Calculated properties

Compound, Symmetry, System, Method, Remark, Result
monoclinic Bi2GeO5, #8, "N atom occupying an O lattice site (NO) (site 3 of 4), substitution level 1/20", r2SCAN, -, net spin moment of the cell 1 μB; largest spin moment on one atom 0.437 μB
rhombohedral lanthanum cobalt manganite, #148, "(11-20) slab, film 8.2 angstroms in thickness", HSE06, -, net magnetic moment 0.60 μB/atom
orthorhombic Ga2Os, #70, "Cd atom occupying a Ga lattice site (CdGa), substitution level 1/24", rMS-RPBEl, doubtful: it includes the strain energy of another functional's geometry, substitution energy 2.09 eV
cubic La6NiSn2, #225, "(111) slab, film 5.9 angstroms in thickness", PBEsol, -, surface energy 0.72 J/m2
cubic InLa7, #225, "neutral In-on-La antisite defect (InLa) (next to 2 In and 10 La), 32-atom simulation cell", r2SCAN+SOC, -, density of states within about 0.4 eV of the Fermi level 1.358 states/eV per atom
monoclinic AlGa4InSb6, #3, -, r2SCAN, -, lattice constant a 6.204 Å; lattice constant b 6.207 Å; lattice constant c 9.825 Å
orthorhombic AlIn2P3, #20, "neutral In-on-Al antisite defect (InAl), 24-atom supercell, referenced to the pure elements", r2SCAN, -, formation energy 0.84 eV
TiAl3-type Pd3V, -, "(100) slab, film 7.6 angstroms in thickness", r2SCAN, not the ground state; doubtful: it includes the strain energy of another functional's geometry, surface energy 1.89 J/m2